First-principles data

| compound | symmetry | functional | remark | density of states N(E) averaged over approximately EF ± 0.4 eV [states/eV per atom] |
|---|---|---|---|---|
| A15 Nb3Al | Pm-3n, no. 223 | MVS | - | 1.219 |
| In2AlSb3 | Pmmn | PBEsol | - | 0.365 |
| ScCu4In | F-43m, no. 216 | HSE06 | doubtful | 0.193 |
| Nb2CrRuN2 | P4mm, no. 99 | OFR2 | - | 0.736 |